First-principles data

W2Mo2STe7 (P3m1), neutral Te vacancy (site 5 of 7), 36-atom cell, from the pure elements; PET-OMat-S (machine-learned potential) (remark: doubtful: it includes the strain energy of another functional's geometry); defect formation energy 2.0 eV
NbIr₃ (Pm3̄m, no. 221), substitutional Mg impurity at the Ir site, x_Mg = 8.33%; PBEsol; density of states within about 0.4 eV of the Fermi energy 0.478 states/eV per atom
Ti₃Ru₂Pt (P4/mmm, no. 123), (110) face, 4.4 Å thick layer; r2SCAN; work function φ 4.3 eV
ScInW₂O₈ (P3̄m1, no. 164), neutral W vacancy, 36-atom supercell; PBEsol; computed widest DOS gap near the Fermi level E_F 2.934 eV; computed energy gap between occupied and unoccupied states 2.934 eV
Ag2HgGeSSe3 (Cm), Sn substituting for Ge, 1 in 4; optB88-vdW (remark: doubtful: it includes the strain energy of another functional's geometry); substitution energy -0.1 eV
Ba₅Mg (C2/m, no. 12), (100) face, 20.5 Å thick layer; r2SCAN+D3(BJ); work function φ 2.4 eV
Ta2NbSiC4 (P3m1), (11-20) surface, 6.6 Å film; r2SCAN; surface formation energy 2.0 J m-2
BaGe7As10P2 (P-1); PBEsol; computed energy band gap 0.6 eV
ZnGePAs (Cc), Se substituting for P, 1 in 8; HSE06 (remark: doubtful: it includes the strain energy of another functional's geometry); substitution energy 0.8 eV
CrIr₅ (P6̄2m, no. 189), (101̄0) face, 4.1 Å thick layer; HSE06; computed energy band gap 0.0 eV
gadolinium phosphide (GdP) (Fm3̄m, no. 225), (110) face, 10.0 Å thick layer; r2SCAN; magnetic moment per atom 3.5 μB/atom
Sc6BiO12 (R-3); MACE-MPA-0 (machine-learned potential); elastic modulus C44 69.21 GPa; ν_H 0.302; v_L (polycrystal) 6.903 km/s; polycrystalline transverse sound velocity 3.677 km/s; θ_D from elastic constants 530.6 K
La4N2O (R-3m), (11-20) surface, 5.4 Å film; r2SCAN; average nearest-neighbor distance ⟨d_NN⟩ 2.258 Å; film thickness (nucleus to nucleus) 5.452 Å; closest atom–atom distance 2.078 Å
HgZn2S3 (P3m1), (11-20) surface, 3.9 Å film; HSE06; surface formation energy 0.2 J m-2
YCu₂O₄ (I4₁/a, no. 88); PBEsol+DMFT; largest lasting magnetic moment of any d shell in the paramagnetic regime 0.327 μ_B; instantaneous d-shell moment (maximum over sites) 0.864 μ_B; quasiparticle mass enhancement factor m*/m_b 2.117
Y₆ScInN₈ (P2/m, no. 10), neutral In on the Y site (site 3 of 4), pure-element reservoirs, 32-atom supercell; LDA (remark: doubtful: it includes the strain energy of another functional's geometry); defect formation energy 4.5 eV
CaP (P-62m), Pb substituting for P (site 1 of 2), 1 in 18; r2SCAN (remark: doubtful); net spin magnetic moment per cell 0.500 μ_B; maximum site-projected spin moment 0.073 μ_B
Zr₂WGe₂ (P4/mbm, no. 127); PBEsol (remark: without LO-TO splitting); ω_max(Γ) 301 cm⁻¹
Zn₈S₅SeTe₂ (P3m1, no. 156), neutral Zn vacancy (site 3 of 8), pure-element reservoirs, 48-atom supercell; r2SCAN (remark: doubtful: it includes the strain energy of another functional's geometry); defect formation energy 3.2 eV
Co₄PtNi₈ (C2/m, no. 12); HSE12s; density of states within about 0.4 eV of the Fermi energy 0.308 states/eV per atom; spin polarisation in the vicinity of the Fermi level -32.66 %
NbMoCo6 (Pmm2), W substituting for Mo, 1 in 4; r2SCAN; length of lattice vector a 4.191 Å; length of lattice vector b 4.997 Å; lattice constant c 4.537 Å; mean distance between the dopant and its 12 nearest neighbours 2.567 Å; volume change per atom -0.024 %
Zr₂WTiTe₈ (P1̄, no. 2), substitutional Ta impurity at the Zr site, site fraction 1/6; r2SCAN+SOC (remark: doubtful: it includes the strain energy of another functional's geometry); substitution energy 1.7 eV
Tl₆SePo₂ (C2/m, no. 12), (100) face, 8.9 Å thick layer; PBEsol; average nearest-neighbor distance ⟨d_NN⟩ 3.069 Å; film thickness (nucleus to nucleus) 6.428 Å; closest atom–atom distance 2.962 Å
NbPtCu (P6̄m2, no. 187); PBEsol; density of states within about 0.4 eV of the Fermi energy 0.604 states/eV per atom